MgRe2N4 (P-3m1), (0001) surface by r2SCAN meta-GGA -> WF 7.29 eV
SrCu2Al3 (P6/mmm), (20-21) face by r2SCAN meta-GGA -> WF 3.57 eV
ordered Zr1.5Ti1.5W2Te1.5Se6.5S2 (P3) by r2SCAN meta-GGA -> magnetic moment per atom 0.00 μB/atom
TlSc8Se3S9 (P-3m1) by r2SCAN meta-GGA -> bulk modulus B 29 GPa
NaHf2Al7Si (P4/nmm) by r2SCAN meta-GGA -> bulk modulus B 82 GPa
Cs3GdLu2O6 (P63/mcm) by r2SCAN meta-GGA -> rigidity modulus 46 GPa, E 117 GPa
Pd7PtIn2Al2 (Pmm2) by r²SCAN+rVV10 -> magnetic moment per atom 0.00 μB/atom
Zr3Pt2CuIn2Sb (Amm2), (010) face by r2SCAN meta-GGA -> surface formation energy 1.28 J/m^2
ordered Li2Hf0.5Zr0.5O3 (C2) by HSE06 hybrid DFT -> computed electronic band gap 5.80 eV
Sc6GeSe5 (C2/m) by r2SCAN meta-GGA -> bulk modulus B 84 GPa
Ti2IrPd2 (I4/mmm), (112) face by r2SCAN meta-GGA -> WF 4.03 eV
Tb3Pd3Ga8 (Cmcm) by r2SCAN meta-GGA -> rigidity modulus 49 GPa, E 126 GPa
ordered NiCuGa0.25Al1.75 (P-43m) by r2SCAN meta-GGA -> average volume per atom 12.3 Å^3/atom
GaClF2 (P21/c), (100) face by HSE06, as a correction to r²SCAN+rVV10 (remark: the crystal distorts in a learned potential) -> ionization energy (HSE06) 9.44 eV, electron affinity χ calculated with HSE06 3.48 eV
AgMgAlS3 (Cc) by r²SCAN+rVV10 -> rigidity modulus 19 GPa, E 53 GPa
KPt3In (P63/mmc) by r2SCAN meta-GGA -> ρ 8.36 g/cm^3, crystal binding energy relative to isolated atoms 4.24 eV per atom, electronic DOS g(EF) 0.683 per eV per atom